formula & symmetry & case & theory & remark & result \\
\hline
the reaction SiClF* → SiF* + Cl* on Si/Ti-terminated C54-TiSi2(131) (axes a < b < c) & - & - & harmonic transition-state theory on rev-vdW-DF2 & this method missed its lab check on barriers; no saddle was found on the path & log₁₀ of the forward rate constant k$_f$ (s⁻¹) at 200 °C 13.0; log₁₀ of the forward rate constant k$_f$ (s⁻¹) at 300 °C 13.1; log₁₀ of the forward rate constant k$_f$ (s⁻¹) at 400 °C 13.1; log10 of the site-normalized backward rate constant in s⁻¹ at unit coverages, 300 °C 8.8 \\
amorphous In-Ga-Zn oxide (In:Ga:Zn = 1:2:1) & - & Ga atom (with a share of the trapped electrons; neighbours O at 2.02, 2.06 and 2.12 Å; nearest metal Ga at 2.85 Å; 3.99 Å from the defect) at interstitial H (charge -1; as a hydroxyl; nearest metals Zn at 2.4 Å, Ga at 2.5 Å, Zn at 2.6 Å, Ga at 2.7 Å and Zn at 2.7 Å) & r2SCAN ΔSCF & not checked against measurements; a learned potential made the glass; it may ionize in a larger cell; metals trap two of the electrons, and in HSE06 such forms are almost never as stable as charge +1; without the cell's charged background, about 0.2 eV higher per unit of positive charge & ΔBE(Ga 2p) relative to the Ga mean in the defect-free film -1.01 eV \\
the reaction CH2CH* → C2H2* + H* on Al/Ni-terminated NiAl(110) & - & - & optB88-vdW//rev-vdW-DF2 & not checked against measurements & reaction energy E$_{rxn}$, non-interacting separate adsorbates -0.28 eV \\
gas-phase reaction Hf(OMe)3(OEt) → Hf(OH)(OMe)3 + C2H4 & - & - & r2SCAN-D4//PBE0-D3(BJ) & not checked against measurements & ΔH‡ (298 K), one step 256.5 kJ/mol \\
gas-phase addition reaction of MoO$_2$Br$_2$ with CH$_3$OH giving MoO(CH$_3$O)(OH)Br$_2$ & - & - & CCSD(T)//ωB97X-D3(BJ) & not checked against measurements & enthalpy of reaction at 298 K -16.4 kJ/mol \\
wurtzite GaN & P63mc & Ti on Ga's site, charge +1, no free-carrier scattering, 1e20 defects/cm³ & PBEsol (partly with r2SCAN force constants) + T-matrix and Boltzmann transport & the same calculation in r2SCAN missed its lab check on dopants that give free carriers; the defect's scattering is probably a little low; from a small supercell, whose images affect the defect strongly & average defect scattering rate of 1 THz phonons from the force-constant difference alone 0.029 ns⁻¹; average defect scattering rate of 1.5 THz phonons from the force-constant difference alone 0.14 ns⁻¹; average defect scattering rate of 2 THz phonons from the force-constant difference alone 0.44 ns⁻¹; average defect scattering rate of 3 THz phonons from the force-constant difference alone 1.9 ns⁻¹; average defect scattering rate of 4 THz phonons from the force-constant difference alone 6.0 ns⁻¹; average defect scattering rate of 6 THz phonons from the force-constant difference alone 13 ns⁻¹ \\
polar orthorhombic (Pca21) Hf0.5Zr0.5O2 with La on 12.5% of the cation sites, Ti on 6.25% of the cation sites and compensating vacancies on 3.12% of the O sites & - & stress-free, one quasi-random Hf13Zr13La4Ti2O62 cell & r2SCAN+rVV10 & not checked against measurements & a-axis lattice constant 5.273 angstrom; unit-cell parameter b 5.128 angstrom; lattice constant c 5.145 angstrom \\
single Bi atom on freestanding 1H-WSe$_2$ monolayer with an Se divacancy formed by removing the top and bottom Se atoms of one column & - & - & r2SCAN+rVV10 & this method missed its lab check & E$_{ads}$ at the most favorable site, referenced to the isolated atom, positive for binding 2.29 eV; energy of the transition state for crossing the sheet, with the free atom as zero 0.70 eV; energy at the most stable site relative to bulk Bi 0.25 eV; transition-state energy of through-layer migration, bulk bismuth as reference 3.25 eV; ΔE at the most stable site, relative to an adatom on the defect-free sheet -2.00 eV; transition-state energy for passing through the sheet, relative to an adatom on the pristine sheet 0.99 eV \\
CoPdP & P4/nmm & r2SCAN structure & r2SCAN + Boltzmann transport with a constant mean free path & this method missed its lab check; the mean Hall coefficient's sign depends on the scattering that is assumed & ordinary R$_H$ (B ∥ a, B → 0, 295 K) -14.3 ×10⁻¹⁰ m³/C; low-field ordinary Hall coeff. (295 K, B ∥ c, n-type negative) -13.3 ×10⁻¹⁰ m³/C; 295 K ordinary Hall coeff. (low field, avg. over directions, − for electrons, + for holes) -13.9 ×10⁻¹⁰ m³/C \\
amorphous Al2O3 between TiN(001) electrodes with 5.2 more O per nm² & - & O atom (bonded to 2 Al at 1.78 to 1.80 Å and 1 Ti at 2.03 Å; 3.0 Å from the defect's centre; 2.1 Å into the amorphous Al2O3 from the electrode's outer plane) at an N vacancy (in the electrode's outer plane) in a stack & LAK ΔSCF on r2SCAN geometries & atoms' shifts narrowly missed their lab check; one small model of the interface; the stack has a lower, rebuilt form; includes a wider rearrangement of the stack; atoms move off their sites; the shift's zero is unsure by a few tenths of an eV & O 1s CLS vs. the mean BE 3–5.5 Å from the metal in defect-free a-Al$_2$O$_3$ 0.44 eV \\
fluorosilicate glass (SiOF) with 7% F (modelled as Si36F8O68) & - & one Ne atom, at one cell's bottleneck, centred 2.44 Å from the nearest atom of the undisturbed glass, closest contact Ne to F 2.61 Å & r2SCAN+rVV10 & not checked against measurements; the glass is a bond-switching model; the top is approximate, as no saddle converged & bottleneck energy of the easiest permeation path through the glass, relative to the permeant in vacuum -0.03 eV; bottleneck energy of the easiest diffusion path through the glass, relative to the most stable site 0.12 eV; ZPVE contribution to the permeation energy barrier 0.02 eV \\
B4 ZnO & - & K interstitial (K$_{\mathrm{i}}$), chemical potentials referenced to the elemental phases & hybrid DFT (HSE06) & a lower state may be missing; not checked against measurements & formation energy (E$_F$ = E$_g$/2) 2.33 eV; equilibrium charge state for a mid-gap Fermi level 1 e; E$_{form}$ at the VBM (q = +1) 1.06 eV \\
vacuum-separated ZrO$_2$ (010) slab containing 4 cation planes and constructed from the non-centrosymmetric orthorhombic structure (space group Pca2_1) & - & polar along c, each face carrying 2 H$_2$O per 27 Å² surface cell & r2SCAN+rVV10 & not checked against measurements; it may have no barrier to the lower form; only metastable & ratio of mid-film to bulk polar displacement along the bulk polar direction 107 %; magnitude of the in-plane cation off-centering relative to the anions at the slab center 0.309 angstrom; magnitude of the out-of-plane cation–anion polar displacement at the film center 0.000 angstrom \\
NH$_2$/NH-terminated a-Si$_3$N$_4$ (4.3 and 4.3 nm⁻², respectively) versus OH-terminated a-SiO$_2$ (4.1 nm⁻²) & - & initial uptake of Mo(C6H6)2 with no inhibitor, precursor pressure at the surface 10 Pa & transition-state theory on rev-vdW-DF2//r2SCAN+rVV10 (no better than guessing on published processes) & this method missed its lab check on sticking probabilities; first steps on ideal surfaces, not a film's selectivity; one patch of a glass that a learned potential made; the limits are for a further step that takes 1 s or no time; the slab has a lower form; this approach missed its lab check on selectivity; uptake on Si3N4 may be too low; uptake on SiO2 may be too low & lower limit of the base-10 logarithm of the rate of uptake on Si$_3$N$_4$ relative to that on SiO$_2$ at 150 °C -17.2; lower limit of the base-10 logarithm of the rate of uptake on Si$_3$N$_4$ relative to that on SiO$_2$ at 250 °C -13.8; lower limit of the base-10 logarithm of the rate of uptake on Si$_3$N$_4$ relative to that on SiO$_2$ at 350 °C -11.6; log10(r_Si$_3$N$_4$/r_SiO$_2$) upper bound (150 °C) -10.2; log10(r_Si$_3$N$_4$/r_SiO$_2$) upper bound (250 °C) -5.7; log10(r_Si$_3$N$_4$/r_SiO$_2$) upper bound (350 °C) -2.7 \\
monoclinic HfO2 & P21/c & N on O's site next to N on O's site, charge +3, spin 1/2, on the O site with 3 Hf at a mean 2.08 Å and the O site with 3 Hf at a mean 2.08 Å, about C1 symmetry, nucleus: O with 4 Hf at 2.11 to 2.29 Å, 2.81 Å from the atom with the most spin & hybrid DFT (HSE06) & - & ¹⁷O principal hyperfine coupling constant (smallest in magnitude) -0.82 MHz; intermediate-magnitude principal value of the ¹⁷O hyperfine tensor -1.04 MHz; ¹⁷O HFC principal value A$_{ii}$ (greatest in magnitude) -8.31 MHz; core spin-polarisation contribution to A$_{iso}$(¹⁷O) 1.71 MHz \\
bare Pt(111) & - & trimethoxy(propyl)silane adsorbed, 1.07 nm² cell & rev-vdW-DF2//r2SCAN+rVV10 & this method missed its lab check on desorption; its electronic state is in doubt & molecular adsorption energy (negative if bound) -1.08 eV \\
tetragonal (P42/nmc) HfO2 with Ta on 3.12% of the cation sites and N on 1.56% of the anion sites & - & stress-free, one quasi-random Hf31TaO63N cell & DFT-PBEsol & not checked against measurements; the tetragonal cell is distorted, and is tetragonal only on average; the cell is held, and may deform if free & ε$_∞$ (mean) 5.17 \\
a-In–Ga–Zn–O with cation ratio In:Ga:Zn = 2:1:2 & - & O atom (bonded to 2 In and 2 Zn; 2.48 Å from the defect) at an O vacancy (charge +2; the missing O was bonded to 3 In; nearest metals In at 2.5 Å, In at 2.5 Å, In at 2.5 Å, In at 3.3 Å and Zn at 3.4 Å) & HSE06 on r2SCAN geometries & such values missed their lab check; a learned potential made the glass; includes a lasting rearrangement of the glass & NQCC C_Q for ¹⁷O -1.90 MHz \\
dissociative (e,2e) reaction of gas-phase IF$_7$ leading to neutral IF$_6$ and the F⁺ ion & - & - & ωB97M-V//ωB97X-D3(BJ) & not checked against measurements & thermodynamic threshold (T = 0 K) 18.92 eV \\
Ni(tmeda)Cl2 adsorbed on Ni/Si-terminated NiSi(111) precovered with 2.6 Si per nm² & - & 1.54 nm² cell, tmeda: tetramethylethylenediamine & RPBE//rev-vdW-DF2 & the same calculation in rev-vdW-DF2 missed its lab check on clean surfaces; an adsorbed state may be short-lived; it may split as it lands; may be bound too weakly, as this method favours another spin & shift in adsorption energy vs. the clean surface (positive if weaker) 0.31 eV \\
clean Si(001)-2×1 & - & gain peak (mostly the Si-H stretch of SiH bonded to three Si) in the infrared difference spectrum (after less before, reacting groups only, field normal to the surface, 20 cm-1 line width) of the step BH3(g) → BH2* + H* (at neighbouring atoms of two dimers in one row (bare Si and bare Ge)), 2.4 nm² cell & r2SCAN+rVV10 & not checked against measurements; this method's intensities are noisy on Si and Ge, and weak ones by twofold or more; the product may have lower forms & IR intensity increase ΔI per cell, as one line of the same peak height 10 km/mol \\
surface reaction CH$_3$C(C)C(C)CH$_2$* + O* ⟶ CH$_3$C(C)C(C)CH* + OH* on the Ru(10$\bar{1}$1) slab & - & - & r2SCAN+rVV10//rev-vdW-DF2 & not checked against measurements & reaction energy E$_{rxn}$, non-interacting separate adsorbates 0.54 eV \\
hydroxylated α-Al2O3(0001), with 15.3 bridging OH per nm² & - & band of the C-H stretch of CH bonded to two C (the lower in wavenumber of 2 such; 2 modes per cell) at the reacting site after the step O-H* + Hf(MeCp)2Me(OMe) → O-Hf(MeCp)2(OMe)* + CH4, 1.4 nm² cell & r2SCAN+rVV10 & not checked against measurements; the product may have lower forms & absolute IR intensity A per cell (E-field perpendicular to the surface) 15 km/mol \\
dissociative (e,2e) reaction of gas-phase AlH(NCO) leading to neutral Al(NCO) and the H⁺ ion & - & - & PBE0-D3(BJ)//ωB97X-D3(BJ) & not checked against measurements & thermodynamic threshold (T = 0 K) 15.25 eV \\